Computed values

formula	space group	case	functional	remark	result
Cu3Au-type Pt3V	-	(111) facet, 4.5-Å-thick slab	LDA (VWN)	-	density of states N(E) averaged over approximately EF ± 0.2 eV 0.995 states/eV per atom; maximum local spin moment 0.000 μB
SnInAg	Amm2, no. 38	(010) facet, 3.5-Å-thick slab	PBE	-	density of states N(E) averaged over approximately EF ± 0.2 eV 0.623 states/eV per atom
WSi2	-	(001) thin film, slab thickness of about 12 Å	PBE	-	density of states N(E) averaged over approximately EF ± 0.2 eV 0.531 states/eV per atom
YTaSi2	Pmc21	-	r2SCAN	-	density of states N(E) averaged over approximately EF ± 0.2 eV 0.243 states/eV per atom
Pt2SSe2Te	P3m1, no. 156	two-dimensional crystal, number of layers: 2	PW91	-	density of states N(E) averaged over approximately EF ± 0.2 eV 0.252 states/eV per atom
Fe2SeTe	P-6m2, no. 187	(11-20) facet, 3.9-Å-thick slab	PBEsol	-	density of states N(E) averaged over approximately EF ± 0.2 eV 1.436 states/eV per atom; spin polarisation near the Fermi level -47.61 %; maximum local spin moment 1.369 μB
PtTe	R-3m, no. 166	two-dimensional crystal, number of layers: 4	LDA	-	density of states N(E) averaged over approximately EF ± 0.2 eV 0.488 states/eV per atom
AgAl3	Pm-3m, no. 221	-	WC	-	density of states N(E) averaged over approximately EF ± 0.2 eV 0.350 states/eV per atom; Fermi velocity averaged over the Fermi surface 12.90 10⁵ m/s
Janus PtSSe	-	two-dimensional crystal, number of layers: 3	LDA	doubtful	density of states N(E) averaged over approximately EF ± 0.2 eV 0.166 states/eV per atom
beta-Sn	I41/amd, no. 141	(110) facet, 10.3-Å-thick slab	PBE	-	density of states N(E) averaged over approximately EF ± 0.2 eV 0.622 states/eV per atom
orthorhombic PtSi	-	(001) facet, 14.8-Å-thick slab	PBE	-	density of states N(E) averaged over approximately EF ± 0.2 eV 0.342 states/eV per atom
NiSi2	Fm-3m	(110) surface, 5.8 Å film	PBE	-	density of states N(E) averaged over approximately EF ± 0.2 eV 0.442 states/eV per atom
2H-NbS2	P63/mmc	sheet, 1 layer	r2SCAN	-	density of states N(E) averaged over approximately EF ± 0.2 eV 0.928 states/eV per atom
NiSb2	Pnnm, no. 58	(010) facet, 15.7-Å-thick slab	PBE	-	density of states N(E) averaged over approximately EF ± 0.2 eV 0.493 states/eV per atom
VB	-	(001) thin film, slab thickness of about 9 Å	r2SCAN	-	density of states N(E) averaged over approximately EF ± 0.2 eV 0.405 states/eV per atom
Ni2CoFeB2	Fmm2, no. 42	(110) facet, 3.6-Å-thick slab	PBEsol	-	density of states N(E) averaged over approximately EF ± 0.2 eV 0.843 states/eV per atom; spin polarisation near the Fermi level -44.54 %; maximum local spin moment 2.471 μB